Computed values

At the r2SCAN ΔSCF on r2SCAN+rVV10 geometries level, a surface Al atom (bonded to 3 N, and to F of the adsorbate; 0.1 Å above the adsorbate-free surface's top heavy atom; Al-N 1.88 to 1.92 Å, Al-adsorbate F 1.68 Å; one of 2 alike) beside reacted SF6 (split into F3S (on N) and 3 × F (on Al)) on bare AlN(10-10) (coverage 1.08 per nm²) (remark: its lab check passed, but had no case like this; other products may be lower) shows an Al 2p3/2 binding energy shift relative to the substrate peak of 0.85 eV, an initial-state Al 2p3/2 chemical shift referenced to the substrate signal of 0.40 eV and a final-state component of the Al 2p3/2 CLS (referenced to the substrate line) of 0.45 eV.
According to RPBE ΔSCF on r2SCAN+rVV10 geometries, a surface Al atom (bonded to 6 Ru and 3 Al, and to S of the adsorbate; level with the adsorbate-free surface's top heavy atom) beside adsorbed atomic S on clean (110) surface of RuAl (adsorbate coverage of 1.00 per nm²) (remark: its lab check passed, but had no case like this) has an Al 2p3/2 binding energy shift relative to the substrate peak of 0.54 eV.
At the r2SCAN ΔSCF on r2SCAN+rVV10 geometries level, a surface Al atom (bonded to 3 O, and to F of the adsorbate; 0.4 Å above the adsorbate-free surface's top heavy atom) beside intact adsorbed BF3 on clean α-Al2O3(0001) (adsorbate coverage of 0.73 per nm²) (remark: its lab check passed, but had no case like this; partly dissociated, with a bond stretched by over 18%) shows an Al 2p3/2 binding energy shift relative to the substrate peak of 0.56 eV, an initial-state Al 2p3/2 chemical shift referenced to the substrate signal of -0.02 eV and a final-state component of the Al 2p3/2 CLS (referenced to the substrate line) of 0.58 eV.
According to RPBE ΔSCF on r2SCAN+rVV10 geometries, a surface Al atom (bonded to 6 Ni and 2 Al, and to 2 O of the adsorbate; 0.3 Å above the adsorbate-free surface's top heavy atom) beside reacted O3 (split into 3 × O (on Al and Ni)) on bare NiAl(110) (coverage 1.08 per nm²) (remark: its lab check passed, but had no case like this; other products may be lower) has an Al 2p3/2 binding energy shift relative to the substrate peak of 0.61 eV.
At the r2SCAN ΔSCF on r2SCAN+rVV10 geometries level, an Al atom (bonded to O and 2 C, and to N of the surface) of intact adsorbed AlMe2(OiPr) on clean (100) surface of TiN (adsorbate coverage of 0.86 per nm²) (remark: not checked against measurements; the hole is probably overscreened in this small cell) shows a core-level Al 2p3/2 binding-energy shift (relative to Al bonded to O and 2 C in gaseous AlMe2(OiPr), after adding the adsorbate-free surface's work function) of -2.85 eV and a final-state (screening) part of the Al 2p3/2 shift (relative to Al bonded to O and 2 C in gaseous AlMe2(OiPr), after adding the adsorbate-free surface's work function) of -2.24 eV.
According to PBEsol ΔSCF on r2SCAN+rVV10 geometries, an Al atom (in CH3Al; bonded to C, and to 4 W of the surface) of reacted AlMe3 (split into CH3Al (on W) and 2 × CH3 (on W)) on bare W(110) surface (adsorbate coverage of 0.88 per nm²) (remark: not checked against measurements; other products may be lower) has a core-level Al 2p3/2 binding-energy shift (relative to Al bonded to 3 C in gaseous AlMe3, after adding the adsorbate-free surface's work function) of -2.41 eV.
According to r2SCAN ΔSCF on r2SCAN+rVV10 geometries, an Al atom (bonded to 3 F) of gaseous aluminium trifluoride (AlF3) (isolated, in vacuum) (remark: its lab check passed, but lacked some of these elements) has an Al 2p3/2 BE shift from Al with 3 bonded Cl neighbors in AlCl3 vapor of 0.91 eV, an Al 2p3/2 BE shift, initial-state part (reference: Al bonded to 3 Cl in gas-phase AlCl3) of -0.66 eV and a final-state contribution to the Al 2p3/2 core-level shift relative to Al bonded to 3 Cl in gas-phase AlCl3 of 1.57 eV.
At the HSE06 ΔSCF on r2SCAN+rVV10 geometries level, an Al atom (in C2H6Al; bonded to 2 C, and to 2 O of the surface) of reacted AlMe3 (split into C2H6Al (on O and Zn) and CH3 (on In)) on clean amorphous InGaZnO4 (adsorbate coverage of 0.86 per nm²) (remark: not checked against measurements; one small patch, and a learned potential made the glass; other products may be lower) shows a ΔBE(Al 2p3/2) vs. Al bonded to 3 C in AlMe3(g) of 0.05 eV.
According to HSE06 ΔSCF on r2SCAN+rVV10 geometries, an Al atom (in C4H10AlO4; bonded to O and C, and to 2 O of the surface) of the adsorbed product of the step O-AlMe(OiPr)* + O3 → O-AlMe(OCMe2-OOOH)* (earlier: AlMe2(OiPr) monomer binds at O-H and loses Me as CH4) on silanol-terminated SiO2 (α-cristobalite, (101) face) with 4.9 single ≡Si–OH sites per nm² (adsorbate coverage of 0.61 per nm²) (remark: not checked against measurements; the product may have lower forms) has an Al 2p3/2 CLS (ref. Al bonded to O and 2 C in gas-phase DMAI) of 0.10 eV.